Simulation summary

Within rev-vdW-DF2, the band of the O-H stretch of OH bonded to Hf (the highest in wavenumber of 3 such; one mode per cell) at the reacting site before the step Hf-O-H* + SiMe3(NMe2) → Hf-O-SiMe3* + HNMe2 (earlier: HfCl4 binds at O-H and loses Cl as HCl, then H2O replaces the grafted group's Cl with OH, releasing HCl (three times)) on α-cristobalite SiO2(101) with 4.9 single silanols per nm² (1.6 nm² cell) (remark: such values missed their lab check in r2SCAN+rVV10) is found to have a harmonic wavenumber of 3804 cm-1.